Computed values

Li2CuSb (P63/mmc); HSE06; Λ at κ_cum/κL = 0.5 (HSE06 phonon BTE, 300 K) 28.4 nm; four-phonon contribution to the total scattering rate of heat-carrying phonons at room temperature (HSE06) 15 %
LaAsS₃ (Pna2₁); r2SCANh (remark: without LO-TO splitting); ω_max(Γ) 375 cm⁻¹
Mg₂B₂N (R3̄m), spin-orbit: if heavy; phonons alone in r2SCAN, at 300 K; intrinsic (phonon-limited) resistivity ρ at room temperature 18.10 micro-ohm cm; electron mean free path λ at room temperature (r2SCAN, with any SOC correction) 6.5 nm
WMgCaBaN₄ (P1̄); r²SCAN; κL along a at room temperature (BTE, r2SCAN) 5.38 W m-1 K-1; BTE-calculated b-direction phonon thermal conductivity κph at room temperature in r2SCAN 4.70 W m-1 K-1; r2SCAN BTE lattice thermal conductivity along c at room temperature 3.24 W m-1 K-1; phonon mean-free-path at a normalised accumulated thermal conductivity of 0.5 at room temperature (Peierls–Boltzmann equation, r²SCAN) 39.3 nm; lattice contribution to the thermal conductivity at room temperature (directional average, single isotope per element, r2SCAN + BTE) 4.39 W m-1 K-1; four-phonon scattering fraction for heat-carrying modes at room temperature from the Boltzmann transport equation with r2SCAN 6.1 %
Cu₂NaO₃ (Pmmn); r²SCAN; E_form -0.97 eV/atom
HgTaO3 (P41212); PBEsol; E_form -2.12 eV/atom
Ni₄La₃P₄ (Immm); r²SCAN; E_form -1.17 eV/atom
AlMnSi (Fdd2); HSE06 (remark: without spin-orbit coupling); Nv*K* for holes (HSE06) 2.7; smallest eigenvalue of the HSE06 hole effective mass tensor 0.34 m0; mh* in the heaviest direction (HSE06) 1.28 m0; min[E_VB1(k) − E_VB2(k)] for the top two valence bands near the VBM (HSE06) 0.86 eV; assured HSE06 complexity factor for holes 2.7; assured valence-band density of states effective mass at the HSE06 level 0.88 m0
Sc₃ON(112̄6) slab (R3̄); r²SCAN; work function Φ 2.72 eV
WCrO₄ (Cmmm), temperature: 300; r2SCAN+U (remark: without scattering by spins); phonon thermal conductivity κph in the direction where it is highest, from the Boltzmann equation with r2SCAN+U at room temperature 63.39 W m-1 K-1; average lattice thermal conductivity of the isotopically pure crystal at room temperature (BTE, r2SCAN+U) 41.13 W m-1 K-1; lattice thermal conductivity along the a axis at room temperature from the Boltzmann transport equation with r2SCAN+U 30.06 W m-1 K-1; b-axis κL at room temperature from the phonon BTE with r2SCAN+U 28.19 W m-1 K-1; lattice thermal conductivity along the c axis at room temperature (BTE, r2SCAN+U) 63.39 W m-1 K-1
NbZrN (P4/nmm), spin-orbit: if heavy; r²SCAN; logarithmic average phonon frequency ω_log in r2SCAN, including any spin-orbit correction 19.3 meV; London magnetic penetration depth of the defect-free crystal (r2SCAN plus any SOC correction) 54 nm; ξ0 (clean limit, r2SCAN + any SOC correction) 42 nm; relative spread of the superconducting gap over the Fermi surface (r2SCAN, with any SOC correction) 48 %; r2SCAN λ⟨ω²⟩ with spin-orbit correction where applied 566 meV²
SrCaPbMoO6 (Pc), element: Mo; r²SCAN; Vzz(Mo) -6.18 10²¹ V/m²; ηQ(Mo) 0.42; quadrupole coupling of ⁹⁵Mo 3.29 MHz; frequency of ⁹⁵Mo's highest NQR line 0.95 MHz
Zr2CuGa3 (Cm); r²SCAN; E_form -0.60 eV/atom
wolframite-type ScNbO4 (P2/c), (111) surface; r²SCAN; surface energy 1.27 J/m^2
MgCa₄S₅(001) slab (I4/mmm); r²SCAN; surface energy 0.48 J/m^2
β-As₂Te₃; HSE06 with spin-orbit coupling where it matters, at 300 K; density of states effective mass for electrons mde with the HSE06 hybrid functional 0.37 m0